- Ag1 Al8 Cu1 Rh2 (P-1): HSE12s (remark: doubtful) electronic density of states near the Fermi level (within about 0.4 eV) 0.212 states/eV per atom
- Mn2 Nb1 Zr1 (Fm-3m), W-on-Nb substitution (WNb), 1 in 8: DFT (PBEsol) electronic density of states near the Fermi level (within about 0.4 eV) 0.815 states/eV per atom, spin polarisation in the vicinity of the Fermi level -13.64 %, largest on-site spin moment 0.238 Bohr magnetons
- Al1 As2 In5 N4 (P3m1), Sn-on-In substitution (SnIn) (site 1 of 5), 1 in 15: DFT-LDA electronic density of states near the Fermi level (within about 0.4 eV) 0.182 states/eV per atom
- Al2 Au1 Zr1 (P4/mmm), Zn-on-Al substitution (ZnAl), 1 in 16: r²SCAN+SOC electronic density of states near the Fermi level (within about 0.4 eV) 0.376 states/eV per atom
- Yb1 Zn11 (I4_1/amd), neutral antisite Yb on the Zn sublattice (YbZn) (site 2 of 3), 24-atom cell: optPBE-vdW electronic density of states near the Fermi level (within about 0.4 eV) 0.280 states/eV per atom
- Ta3MoSi2 (Fmm2), neutral H interstitial, 36-atom cell: r²SCAN+SOC electronic density of states near the Fermi level (within about 0.4 eV) 0.595 states/eV per atom
- Ca6TaO8 (I4/mmm): HSE06 hybrid DFT electronic density of states near the Fermi level (within about 0.4 eV) 0.281 states/eV per atom
- Al2 C3 W5 (R-3m), Re-on-W substitution (ReW) (site 3 of 3), 1 in 20: r²SCAN+rVV10 (remark: doubtful: the cells may differ in a second way, such as a distortion that only some of them made, so their differences needn't come from the stated change) electronic density of states near the Fermi level (within about 0.4 eV) 0.549 states/eV per atom
- Hf2 N5 Ti2 V1 (R-3m): r2SCAN meta-GGA electronic density of states near the Fermi level (within about 0.4 eV) 0.460 states/eV per atom
- C5 Hf1 Nb1 Ti3 (I4mm), Y-on-Hf substitution (YHf), 1 in 5: MVS electronic density of states near the Fermi level (within about 0.4 eV) 0.185 states/eV per atom
- Co6 P4 Ti1 (P-6m2), Cl-on-P substitution (ClP) (6-fold site), 1 in 12: vdW-DF2 electronic density of states near the Fermi level (within about 0.4 eV) 0.878 states/eV per atom
- epsilon-FeSi-type NiSi, Sn-on-Si substitution (SnSi), 25% Sn: WC electronic density of states near the Fermi level (within about 0.4 eV) 0.431 states/eV per atom
- Ru5Ni (R32), Cu substituting for Ni, 1 in 4: vdW-DF3-opt1 electronic density of states near the Fermi level (within about 0.4 eV) 0.980 states/eV per atom
- C5 Mo1 W4 (P-6m2), O-on-C substitution (OC) (site 1 of 3), 20% O: WC electronic density of states near the Fermi level (within about 0.4 eV) 0.187 states/eV per atom
- Mg7Sc (Fm-3m), Y substituting for Sc, 1 in 8: optB88-vdW electronic density of states near the Fermi level (within about 0.4 eV) 0.715 states/eV per atom
- C1 N5 Nb6 (P-6m2), O-on-N substitution (ON) (site 2 of 3), 1 in 20: HSE06 hybrid DFT electronic density of states near the Fermi level (within about 0.4 eV) 0.161 states/eV per atom